Simulation summary

Q: What does r²SCAN give for CrRuFe₂P₄ in Pm, #6 (remark: doubtful)?
A: The net spin moment is 0.28 μB per atom.

Task: estimate the SCAN result for ZrNbV₂N₄ in P4/mmm, #123.
Answer: net spin moment 0.52 μB per atom